Calculated properties

SnSbO4 (I41md) | DFT-r2SCAN | bare plasma frequency ω_pl: 1.86 eV | root-mean-square Fermi velocity: 4.32 ×10⁵ m/s | ρ·λ: 67.7 ×10⁻¹⁶ Ω m² | minimum unscreened plasma frequency: 1.11 eV | largest principal value of ω_p: 2.14 eV | figure of merit ρλ along the optimal transport axis: 53.1 ×10⁻¹⁶ Ω m²